[PBEsol] N8PbSi5 in Pm, No. 6: average distance from the Pb site to its 4 nearest neighbors = 2.082 Å
[PBEsol] ScInSe2Te, sheet (remark: doubtful): EA = 4.71 eV